N on O's site with added H near the interface of amorphous SiO₂ on amorphous InGaZnO₄ (model 2), 3.5 Å into the amorphous InGaZnO4 from interface 2
functional: HSE
remark: one site in one model; a metastable level; the glass itself may hold the carrier; the passivant doesn't stay bonded at the defect; includes a wider rearrangement of the stack; this method missed its lab check
trap energy ET − EV for the +2/+1 transition, with respect to the a-InGaZnO₄ valence band: 0.45 eV

fluorine interstitial near the heterointerface of an amorphous Al₂O₃ film on amorphous InGaZnO₄, 0.2 Å into the amorphous Al2O3 from interface 1, bonded to 2 Al at charge +1, bonded to 3 Al at charge -1
functional: HISS
remark: one site in one model; a metastable level in HSE06; includes a wider rearrangement of the stack; the same calculation in HSE06 missed its lab check
trap energy ET − EV for the 0/-1 transition, with respect to the a-InGaZnO₄ valence band: 1.16 eV

substitutional carbon (C_O) with additional hydrogen near the a-HfO₂/a-InGaZnO₄ heterointerface, 6.7 Å into the amorphous InGaZnO4 from interface 1
functional: HSE
remark: one site in one model; a metastable level; the glass itself may hold the carrier; this method missed its lab check
trap energy ET − EV for the 0/-1 transition, with respect to the a-InGaZnO₄ valence band: 1.86 eV